First-principles data

- B3 BeTe: DFT-PBEsol longitudinal sound velocity v_l (polycrystalline) 4.726 km s⁻¹, polycrystalline shear wave velocity 2.816 km s⁻¹, θ_D from elastic constants 330.8 K
- YLuP2O8 in I-4m2, tetragonal: DFT-PBEsol longitudinal sound velocity v_l (polycrystalline) 6.703 km s⁻¹, polycrystalline shear wave velocity 3.547 km s⁻¹, θ_D from elastic constants 520.6 K
- ZrScCo4Si4 in Cmmm: DFT-PBEsol longitudinal sound velocity v_l (polycrystalline) 7.338 km s⁻¹, polycrystalline shear wave velocity 4.184 km s⁻¹, θ_D from elastic constants 585.9 K
- CdO in Fm-3m, at 2 GPa: DFT-PBEsol longitudinal sound velocity v_l (polycrystalline) 5.201 km s⁻¹, polycrystalline shear wave velocity 2.482 km s⁻¹, θ_D from elastic constants 354.6 K [measured: CdO (cubic, Fm-3m) at ambient pressure: Debye temperature = 415 K]
- Ca3AsCl3 in Pm-3m, cubic: PET-MAD-S 1.6 (machine-learned potential) longitudinal sound velocity v_l (polycrystalline) 5.382 km s⁻¹, polycrystalline shear wave velocity 3.247 km s⁻¹, θ_D from elastic constants 355.7 K
- D03 Ta3W in Fm-3m, cubic: DFT-PBEsol longitudinal sound velocity v_l (polycrystalline) 4.364 km s⁻¹, polycrystalline shear wave velocity 2.080 km s⁻¹, θ_D from elastic constants 270.5 K
- rock-salt ZrN in Fm-3m, at 5 GPa: PET-OMAD-S (machine-learned potential) longitudinal sound velocity v_l (polycrystalline) 7.778 km s⁻¹, polycrystalline shear wave velocity 4.354 km s⁻¹, θ_D from elastic constants 638.4 K [measured: ZrN (Fm-3m) at ambient pressure: Debye temperature = 515 K (calorimetric)]
- L1₂-ordered AgPt3: PET-OMAD-S (machine-learned potential) longitudinal sound velocity v_l (polycrystalline) 4.025 km s⁻¹, polycrystalline shear wave velocity 1.854 km s⁻¹, θ_D from elastic constants 250.8 K
- α-Sn in Fd-3m, +1.5% biaxial strain in the (001) plane: DFT-PBEsol longitudinal sound velocity v_l (polycrystalline) 3.478 km s⁻¹, polycrystalline shear wave velocity 1.945 km s⁻¹, θ_D from elastic constants 196.4 K [measured: unstrained Sn (I41/amd): longitudinal speed of sound = 3.32 km/s (293 K, isotropic solid), transverse speed of sound = 1670 m/s (298 K, rolled); unstrained Sn (gray, Fd-3m): Debye temperature = 210 K]
- TaO in Pm-3m, cubic: PET-OMAD-S (machine-learned potential) longitudinal sound velocity v_l (polycrystalline) 5.915 km s⁻¹, polycrystalline shear wave velocity 3.335 km s⁻¹, θ_D from elastic constants 479.3 K
- CaLi in Pm-3m: PET-MAD-S 1.6 (machine-learned potential) longitudinal sound velocity v_l (polycrystalline) 4.936 km s⁻¹, polycrystalline shear wave velocity 2.873 km s⁻¹, θ_D from elastic constants 300.1 K
- GaB3P4 in P-43m: DFT-PBEsol longitudinal sound velocity v_l (polycrystalline) 9.122 km s⁻¹, polycrystalline shear wave velocity 5.690 km s⁻¹, θ_D from elastic constants 783.9 K
- Zr2TaB6 in R-3m: DFT-PBEsol longitudinal sound velocity v_l (polycrystalline) 8.455 km s⁻¹, polycrystalline shear wave velocity 5.340 km s⁻¹, θ_D from elastic constants 820.5 K
- rock salt SnTe in Fm-3m, cubic, under 1.5 GPa pressure: PET-OMAD-S (machine-learned potential) longitudinal sound velocity v_l (polycrystalline) 3.401 km s⁻¹, polycrystalline shear wave velocity 1.798 km s⁻¹, θ_D from elastic constants 192.6 K [measured: SnTe (Fm-3m) at ambient pressure: longitudinal speed of sound = 3.23 km/s (298 K), transverse speed of sound = 1750 m/s (ultrasonic pulse echo); SnTe (cubic, Fm-3m) at ambient pressure: Debye temperature = 132 K]
- ZnSiN2 in P3m1, trigonal, (0001)-plane biaxial strain: -1%: DFT-PBEsol longitudinal sound velocity v_l (polycrystalline) 8.146 km s⁻¹, polycrystalline shear wave velocity 4.442 km s⁻¹, θ_D from elastic constants 678.8 K
- LiRuAl2 in Fm-3m, cubic: PET-OMAD-S (machine-learned potential) longitudinal sound velocity v_l (polycrystalline) 6.171 km s⁻¹, polycrystalline shear wave velocity 3.332 km s⁻¹, θ_D from elastic constants 467.2 K